According to r2SCAN, Ba substituting for Ca (site 2 of 2) in two-layer pseudowollastonite (CaSiO3) [C2/c] (1 in 6) has a substitutional energy of 0.60 eV.
At the r2SCAN level, Ba substituting for Sr in SrSi2 [R-3m] (1 in 8) shows a density of electronic states g(E) within roughly 0.4 eV on either side of the Fermi level of 0.166 states/eV per atom.
At the r2SCAN+D3(BJ) level, the (11-20) surface plane of tistarite (Ti2O3) (t_film = 7.6 Å) shows an E_surf of 1.75 J/m².
At the HSE06 level, a neutral tellurium vacancy defect (site 4 of 8) in ordered Cd0.125Zn0.875Te [P3m1] (simulation box of 48 atoms) shows a mean outward NN displacement Δr around the defect of -0.383 Å and a largest displacement of a host atom of 0.684 Å.
According to HSE06, substitutional tellurium on the sulfur site (next to 1 As and 3 Bi) in Bi3AsS6 [Cmc2_1] (substituted fraction x = 1/24) has a calculated largest energy gap near the Fermi level of 1.864 eV and a calculated E_gap (HOMO-LUMO) of 1.864 eV.
According to PBEsol, cubic NaO3Cl (110) (t_film = 9.3 Å) has a calculated energy gap of 5.08 eV.
At the r2SCAN+rVV10 level, a neutral S vacancy (site 5 of 5) in W3MoS5Te3 [Pm] (24-atom cell) shows a calculated E_gap (HOMO-LUMO) of 0.000 eV.
According to BEEF-vdW, the (11-20) surface of CsCO3 [R-3c] (5.9 Å film) has a vacuum work function of 5.89 eV.